Computed values

| formula | system | functional | remark | result |
|---|---|---|---|---|
| a shorted capacitor of tetragonal (P4mm) BaTiO3 (001) on SrO-ended SrRuO3(001) and under Ag(001) | 17 cation planes thick, ending in TiO2, cubic perovskite SrRuO3 and fcc Ag strained to fit the film, abrupt single-domain model, polarized away from the top interface, planes counted from the interface that the polarization points away from | r2SCAN+rVV10 | not checked against measurements | local cation–anion polar displacement normal to the interface at cation plane 7 0.15 Å; local cation–anion polar displacement normal to the interface at cation plane 8 0.13 Å; local cation–anion polar displacement normal to the interface at cation plane 9 0.15 Å; local cation–anion polar displacement normal to the interface at cation plane 10 0.14 Å; local cation–anion polar displacement normal to the interface at cation plane 11 0.15 Å; local cation–anion polar displacement normal to the interface at cation plane 12 0.14 Å |
| a shorted capacitor of wurtzite Al0.67Sc0.33N (0001) between Pt(111) electrodes | 8 cation planes thick, ordered alloy with zigzag chains of the rarer cation, fcc Pt strained to fit the film, abrupt single-domain model, with Ru in place of the metal of the electrode's first plane at its top interface, polarized away from the top interface, planes counted from the interface that the polarization points away from | r2SCAN+rVV10 | not checked against measurements; an electrode reconstructed | local cation–anion polar displacement normal to the interface at cation plane 7 0.52 Å; local cation–anion polar displacement normal to the interface at cation plane 8 0.58 Å |